DFT results

CaReO4Cl·2H2O in Cmcm by r²SCAN => wavenumber ν̃ of the most intense IR line 3387 cm⁻¹, IR intensity of the most intense mode 1794 km/mol, combined IR intensity of all vibrational modes 9029 km/mol, highest LO frequency of the IR-active modes 3498 cm⁻¹
Zr$_2$FePtBi$_2$ in #122 by r²SCAN => wavenumber ν̃ of the most intense IR line 233 cm⁻¹, IR intensity of the most intense mode 1527 km/mol, combined IR intensity of all vibrational modes 3339 km/mol, highest LO frequency of the IR-active modes 268 cm⁻¹
SrGa2Te4 in I422 by r2SCAN+rVV10 and r2SCAN => wavenumber ν̃ of the most intense IR line 183 cm⁻¹, IR intensity of the most intense mode 579 km/mol, combined IR intensity of all vibrational modes 1327 km/mol, highest LO frequency of the IR-active modes 221 cm⁻¹
BiRhSe in #198 by r²SCAN => wavenumber ν̃ of the most intense IR line 148 cm⁻¹, IR intensity of the most intense mode 377 km/mol, combined IR intensity of all vibrational modes 731 km/mol, highest LO frequency of the IR-active modes 227 cm⁻¹
Sn(PO$_4$)F in #62 by r²SCAN => wavenumber ν̃ of the most intense IR line 1067 cm⁻¹, IR intensity of the most intense mode 1486 km/mol, combined IR intensity of all vibrational modes 4857 km/mol, highest LO frequency of the IR-active modes 1203 cm⁻¹
AgZn2GaO4 in I-42m by r²SCAN => wavenumber ν̃ of the most intense IR line 432 cm⁻¹, IR intensity of the most intense mode 1714 km/mol, combined IR intensity of all vibrational modes 4124 km/mol, highest LO frequency of the IR-active modes 664 cm⁻¹
CsPO$_2$N$_2$H$_4$ in #96 by r²SCAN => wavenumber ν̃ of the most intense IR line 785 cm⁻¹, IR intensity of the most intense mode 567 km/mol, combined IR intensity of all vibrational modes 4601 km/mol, highest LO frequency of the IR-active modes 3480 cm⁻¹
2H-LaBr$_2$ by r2SCAN+rVV10 and HSE06 => wavenumber ν̃ of the most intense IR line 130 cm⁻¹, IR intensity of the most intense mode 178 km/mol, combined IR intensity of all vibrational modes 216 km/mol, highest LO frequency of the IR-active modes 196 cm⁻¹
Cu2MoSe4 in I-42m by r2SCAN+rVV10 and r2SCAN => wavenumber ν̃ of the most intense IR line 337 cm⁻¹, IR intensity of the most intense mode 229 km/mol, combined IR intensity of all vibrational modes 288 km/mol, highest LO frequency of the IR-active modes 343 cm⁻¹
Sr$_2$Cu$_2$TeSeF$_2$ in #99 by r²SCAN => wavenumber ν̃ of the most intense IR line 281 cm⁻¹, IR intensity of the most intense mode 652 km/mol, combined IR intensity of all vibrational modes 1853 km/mol, highest LO frequency of the IR-active modes 367 cm⁻¹
ZnVO(PO$_4$) in #15 by r2SCAN+U and HSE06 => wavenumber ν̃ of the most intense IR line 596 cm⁻¹, IR intensity of the most intense mode 1251 km/mol, combined IR intensity of all vibrational modes 7003 km/mol, highest LO frequency of the IR-active modes 1150 cm⁻¹
NaCaP$_3$O$_9$ in #2 by r²SCAN => wavenumber ν̃ of the most intense IR line 886 cm⁻¹, IR intensity of the most intense mode 1542 km/mol, combined IR intensity of all vibrational modes 9138 km/mol, highest LO frequency of the IR-active modes 1332 cm⁻¹
Cr(SO$_4$)F in #2 by r2SCAN+U and HSE06 => wavenumber ν̃ of the most intense IR line 1102 cm⁻¹, IR intensity of the most intense mode 1677 km/mol, combined IR intensity of all vibrational modes 6031 km/mol, highest LO frequency of the IR-active modes 1261 cm⁻¹
Cd2B2O5 in P-1 by r²SCAN => wavenumber ν̃ of the most intense IR line 1341 cm⁻¹, IR intensity of the most intense mode 2577 km/mol, combined IR intensity of all vibrational modes 7346 km/mol, highest LO frequency of the IR-active modes 1492 cm⁻¹
CaHI in P4/nmm by r2SCAN+rVV10 and r2SCAN => wavenumber ν̃ of the most intense IR line 802 cm⁻¹, IR intensity of the most intense mode 2153 km/mol, combined IR intensity of all vibrational modes 3267 km/mol, highest LO frequency of the IR-active modes 1062 cm⁻¹
BaZrGeO$_5$ in #15 by r²SCAN => wavenumber ν̃ of the most intense IR line 498 cm⁻¹, IR intensity of the most intense mode 1664 km/mol, combined IR intensity of all vibrational modes 8141 km/mol, highest LO frequency of the IR-active modes 795 cm⁻¹
KSmPdO3 in C2/m by r²SCAN => wavenumber ν̃ of the most intense IR line 674 cm⁻¹, IR intensity of the most intense mode 1086 km/mol, combined IR intensity of all vibrational modes 3762 km/mol, highest LO frequency of the IR-active modes 748 cm⁻¹
Rb2Pb(SeO4)2 in R-3m by r²SCAN => wavenumber ν̃ of the most intense IR line 824 cm⁻¹, IR intensity of the most intense mode 2679 km/mol, combined IR intensity of all vibrational modes 5287 km/mol, highest LO frequency of the IR-active modes 928 cm⁻¹
C$_3$H$_{10}$Mn$_2$N$_2$Se$_2$ in #36 by r2SCAN+rVV10 and HSE06 => wavenumber ν̃ of the most intense IR line 3371 cm⁻¹, IR intensity of the most intense mode 738 km/mol, combined IR intensity of all vibrational modes 4452 km/mol, highest LO frequency of the IR-active modes 3378 cm⁻¹
Ti$_2$O$_2$F$_3$ in #9 by r2SCAN+U and HSE06 => wavenumber ν̃ of the most intense IR line 614 cm⁻¹, IR intensity of the most intense mode 637 km/mol, combined IR intensity of all vibrational modes 7411 km/mol, highest LO frequency of the IR-active modes 831 cm⁻¹
C$_6$H$_6$NO$_6$PZn in #11 by r2SCAN+rVV10 and r2SCAN => wavenumber ν̃ of the most intense IR line 2589 cm⁻¹, IR intensity of the most intense mode 4536 km/mol, combined IR intensity of all vibrational modes 12606 km/mol, highest LO frequency of the IR-active modes 3566 cm⁻¹
CdZn4Se5 in R3m by r²SCAN => wavenumber ν̃ of the most intense IR line 195 cm⁻¹, IR intensity of the most intense mode 552 km/mol, combined IR intensity of all vibrational modes 1728 km/mol, highest LO frequency of the IR-active modes 245 cm⁻¹
CsCdBr3 in P63/mmc by r2SCAN+rVV10 and r2SCAN => wavenumber ν̃ of the most intense IR line 110 cm⁻¹, IR intensity of the most intense mode 134 km/mol, combined IR intensity of all vibrational modes 349 km/mol, highest LO frequency of the IR-active modes 176 cm⁻¹
CrVO4-type InPO$_4$ in #63 by r²SCAN => wavenumber ν̃ of the most intense IR line 914 cm⁻¹, IR intensity of the most intense mode 1271 km/mol, combined IR intensity of all vibrational modes 4413 km/mol, highest LO frequency of the IR-active modes 1202 cm⁻¹
y-Y$_2$Si$_2$O$_7$ by r²SCAN => wavenumber ν̃ of the most intense IR line 956 cm⁻¹, IR intensity of the most intense mode 1340 km/mol, combined IR intensity of all vibrational modes 8731 km/mol, highest LO frequency of the IR-active modes 1106 cm⁻¹
Al$_2$Si$_2$O$_7$ in #15 by r²SCAN => wavenumber ν̃ of the most intense IR line 840 cm⁻¹, IR intensity of the most intense mode 1003 km/mol, combined IR intensity of all vibrational modes 8678 km/mol, highest LO frequency of the IR-active modes 1182 cm⁻¹
orthorhombic Sb$_2$O$_3$ in #56 by r²SCAN => wavenumber ν̃ of the most intense IR line 389 cm⁻¹, IR intensity of the most intense mode 1496 km/mol, combined IR intensity of all vibrational modes 4690 km/mol, highest LO frequency of the IR-active modes 714 cm⁻¹
CuBSeS in #24 by r²SCAN => wavenumber ν̃ of the most intense IR line 528 cm⁻¹, IR intensity of the most intense mode 410 km/mol, combined IR intensity of all vibrational modes 1126 km/mol, highest LO frequency of the IR-active modes 654 cm⁻¹
ZnPSeS$_2$ in #12 by r2SCAN+rVV10 and r2SCAN => wavenumber ν̃ of the most intense IR line 561 cm⁻¹, IR intensity of the most intense mode 481 km/mol, combined IR intensity of all vibrational modes 1561 km/mol, highest LO frequency of the IR-active modes 590 cm⁻¹
Na$_2$Be$_2$Si$_3$O$_9$ in #62 by r²SCAN => wavenumber ν̃ of the most intense IR line 1005 cm⁻¹, IR intensity of the most intense mode 915 km/mol, combined IR intensity of all vibrational modes 10724 km/mol, highest LO frequency of the IR-active modes 1163 cm⁻¹
anti-K2NiF4-type Sr$_4$P$_2$O by r2SCAN+rVV10 and r2SCAN => wavenumber ν̃ of the most intense IR line 134 cm⁻¹, IR intensity of the most intense mode 1631 km/mol, combined IR intensity of all vibrational modes 4358 km/mol, highest LO frequency of the IR-active modes 428 cm⁻¹
CsLuCdTe$_3$ in #63 by r2SCAN+rVV10 and r2SCAN => wavenumber ν̃ of the most intense IR line 96 cm⁻¹, IR intensity of the most intense mode 236 km/mol, combined IR intensity of all vibrational modes 688 km/mol, highest LO frequency of the IR-active modes 178 cm⁻¹